DFT results

Compound  System  Theory  Remark  Result
In2Te3  sheet, two layers, turned 180°, Te over Te  PBE+D3(BJ)  -  electronic density of states near the Fermi level (within about 0.2 eV) 0.429 states/eV per atom; interlayer binding energy of the bilayer 0.220 J/m2
GaCBr  sheet, two layers, turned 180°, Br over Ga  PBE+D3(BJ)+SOC  doubtful  electronic density of states near the Fermi level (within about 0.2 eV) 0.135 states/eV per atom
GeGaSbTe4  sheet, two layers, parallel, Te over Te  rVV10  -  electronic density of states near the Fermi level (within about 0.2 eV) 0.676 states/eV per atom; interlayer binding energy of the bilayer 0.336 J/m2
CoO2  sheet, two layers, parallel, O over O  r2SCAN+rVV10  -  electronic density of states near the Fermi level (within about 0.2 eV) 0.650 states/eV per atom; spin polarization ratio near the Fermi energy -99.52 %; maximum spin magnetic moment on a single atom 0.721 Bohr magnetons
GeSb2Se4  sheet, two layers, parallel, Se over a deeper Se  DFT (LDA)  -  electronic density of states near the Fermi level (within about 0.2 eV) 0.102 states/eV per atom; interlayer binding energy of the bilayer 0.298 J/m2
TaS2  sheet, two layers, parallel, S over Ta  rev-vdW-DF2  -  electronic density of states near the Fermi level (within about 0.2 eV) 0.515 states/eV per atom; interlayer binding energy of the bilayer 0.382 J/m2
TiSe2  sheet, two layers, turned 180°, Se over a deeper Se  PBE+D3(BJ)  -  electronic density of states near the Fermi level (within about 0.2 eV) 0.301 states/eV per atom; interlayer binding energy of the bilayer 0.485 J/m2
HfSTe  sheet, two layers, turned 180°, Te over Hf  DFT-PBEsol  -  electronic density of states near the Fermi level (within about 0.2 eV) 0.232 states/eV per atom
B2S2Te  sheet  DFT-r2SCAN  -  electronic density of states near the Fermi level (within about 0.2 eV) 0.293 states/eV per atom
TaSTe  sheet  DFT-PBEsol  -  electronic density of states near the Fermi level (within about 0.2 eV) 0.781 states/eV per atom
NbS2  sheet, two layers, turned 180°, S over Nb  rev-vdW-DF2  -  electronic density of states near the Fermi level (within about 0.2 eV) 0.908 states/eV per atom; interlayer binding energy of the bilayer 0.380 J/m2
NbOS  sheet, two layers, turned 180°, O over Nb  optB86b-vdW  -  electronic density of states near the Fermi level (within about 0.2 eV) 1.184 states/eV per atom
ZrTe2  sheet, two layers, turned 180°, Te over a deeper Te  optB88-vdW  -  electronic density of states near the Fermi level (within about 0.2 eV) 0.319 states/eV per atom
Ta2SiS2  sheet, two layers, parallel, S over Ta  PBE+D3(BJ)  doubtful: the k-mesh, or the interpolation on it, may be too coarse  electronic density of states near the Fermi level (within about 0.2 eV) 0.334 states/eV per atom
FeI2  sheet, two layers, parallel, I over Fe  DFT (LDA)  -  electronic density of states near the Fermi level (within about 0.2 eV) 1.296 states/eV per atom; spin polarization ratio near the Fermi energy -95.01 %; maximum spin magnetic moment on a single atom 3.377 Bohr magnetons
HfSeTe  sheet, two layers, turned 180°, Te over Hf  DFT (LDA)  -  electronic density of states near the Fermi level (within about 0.2 eV) 0.239 states/eV per atom